Computed values

- KHf2N3 in P-3m1: PET-OMAD-S (machine-learned potential) (remark: without LO-TO splitting) maximum zone-center phonon frequency (no LO-TO splitting) 639 cm^-1
- tetragonal AgAlSnS<sub>4</sub> in I-4: r2SCAN (remark: without LO-TO splitting) maximum zone-center phonon frequency (no LO-TO splitting) 447 cm^-1
- tetragonal MnGaGe in P4/nmm, [100] axis strained by -2.4%, remaining dimensions unchanged: PBEsol (remark: without LO-TO splitting) maximum zone-center phonon frequency (no LO-TO splitting) 287 cm^-1
- hexagonal Ru<sub>2</sub>Rh in P-6m2: HSE06 (remark: without LO-TO splitting) maximum zone-center phonon frequency (no LO-TO splitting) 269 cm^-1
- PdPtGe in F-43m: PBEsol (remark: without LO-TO splitting) maximum zone-center phonon frequency (no LO-TO splitting) 225 cm^-1
- hexagonal YGe<sub>2</sub> in P6/mmm, fixed YSi<sub>2</sub> cell: r2SCAN (remark: without LO-TO splitting) maximum zone-center phonon frequency (no LO-TO splitting) 293 cm^-1
- Ni3Pb in P63/mmc: EAM (force field) (remark: doubtful: it relaxed to a cell whose proportions differ from the given one's by over 8%; without LO-TO splitting) maximum zone-center phonon frequency (no LO-TO splitting) 236 cm^-1
- rhombohedral PbSnSSe in R3m, uniaxially strained by -0.8% along [1-100]: CHGNet 0.3.0 (machine-learned potential) (remark: doubtful: the cells may differ in a second way, such as a distortion that only some of them made, so their differences needn't come from the stated change; without LO-TO splitting) maximum zone-center phonon frequency (no LO-TO splitting) 161 cm^-1
- orthorhombic aluminium niobate in Pnc2, uniaxially strained by +2.4% along [100]: PBEsol (remark: without LO-TO splitting) maximum zone-center phonon frequency (no LO-TO splitting) 856 cm^-1
- tetragonal Ti<sub>2</sub>W in I4/mmm: r2SCAN (remark: without LO-TO splitting) maximum zone-center phonon frequency (no LO-TO splitting) 277 cm^-1
- AlB2-type TiB2 in P6/mmm, +1.2% biaxial strain in the (10-10) plane: HSEsol (remark: without LO-TO splitting) maximum zone-center phonon frequency (no LO-TO splitting) 934 cm^-1
- Ti3AlB in Pm-3m: HSE12 (remark: without LO-TO splitting) maximum zone-center phonon frequency (no LO-TO splitting) 750 cm^-1